DFT results

PtNi3 intermetallic (Cmmm, orthorhombic) by DFT-PBE → net magnetic moment 0.6 μB/atom; vs measured: Ni0.75Pt0.25 (alloy): saturation moment per atom = 0.44 μB
erbium niobium carbide (ErNbC2) (R-3m, rhombohedral) by LDA (VWN) → net magnetic moment 0.7 μB/atom
CrSeO3F (P21/c, monoclinic) by PBE+U → net magnetic moment 0.5 μB/atom
VFePt3Ni3 (P-4m2) by RPBE → net magnetic moment 0.7 μB/atom
Ba2FeNbO6 (barium iron niobate) (P4/mmm, tetragonal), P4/mmm ordered phase, 33% dissimilar pairs by DFT (r2SCAN) (remark: not the ground state) → net magnetic moment 0.5 μB/atom
hafnium titanium ruthenium oxide (HfTi2RuO8) (Pm, monoclinic) by hybrid DFT (HSE06) → net magnetic moment 0.2 μB/atom
CoPt2Ni9 intermetallic (P4/mmm, tetragonal) by WC → net magnetic moment 0.7 μB/atom
CoCrS2Cl2, isolated sheet by DFT-PBEsol → net magnetic moment 0.5 μB/atom
MnFe2Co2 (Imm2), -2% uniaxial strain along [100] by DFT-PBEsol (remark: doubtful) → net magnetic moment 0.3 μB/atom
cesium rubidium chromium fluoride (Cs2RbCrF6) (Fm-3m, cubic) by PBE+U → net magnetic moment 0.3 μB/atom
cerium silver phosphide (CeAg2P2) (P4/nmm, tetragonal) by DFT-PBEsol → net magnetic moment 0.2 μB/atom
chromium niobium fluoride (CrNbF6) (I4/mmm, tetragonal), (001) plane strained biaxially by +4.5%, remaining dimensions unchanged by PBE+U → net magnetic moment 0.4 μB/atom
silver manganese nitride (Ag2MnN2) (P-3m1, trigonal) by PW91 → net magnetic moment 0.5 μB/atom
LaCoO3 (lanthanum cobaltite) (Imma, orthorhombic), -4.5% isotropic strain within the (010) plane by DFT (r2SCAN) → net magnetic moment 0.3 μB/atom; vs measured: LaCoO3 (phase not stated): saturation moment per atom = 0.12 μB (10 K, tensile-strained epitaxial film on LSAT(110), magnetization curve)
hexagonal close-packed nickel, (0001) plane strained biaxially by +3%, remaining dimensions unchanged by revPBE → net magnetic moment 0.7 μB/atom; vs measured: unstrained Ni (fcc, Fm-3m): saturation moment per atom = 0.6 μB
CaCu5-type lanthanum pentanickel (P6/mmm, hexagonal), -1.6% isotropic strain within the (0001) plane by DFT-PBEsol → net magnetic moment 0.2 μB/atom
Na2Mn2AsSb (P4mm, tetragonal), -2.4% axial strain in the [110] direction by DFT-PBE → net magnetic moment 0.0 μB/atom
zinc cobalt bromide (Zn3CoBr8), isolated sheet by DFT-PBEsol → net magnetic moment 0.2 μB/atom
Ni7Pt intermetallic (Fm-3m, cubic) by WC → net magnetic moment 0.6 μB/atom
goethite (HFeO2), (010) plane strained biaxially by +3%, remaining dimensions unchanged by PBEsol+U → net magnetic moment 0.0 μB/atom
CeC3O6H3 (R3m, rhombohedral), +2% isotropic strain within the (0001) plane by DFT (r2SCAN) → net magnetic moment 0.1 μB/atom
NiPt2 intermetallic (Fm-3m, cubic) by PW91 → net magnetic moment 0.5 μB/atom
hafnium chromium nitride (Hf2CrN3) (C2/m, monoclinic), Immm configuration by DFT-PBEsol → net magnetic moment 0.4 μB/atom
Mn2CoNi (Pmmm), +2.4% biaxial strain in the (010) plane by DFT-PBE → net magnetic moment 0.2 μB/atom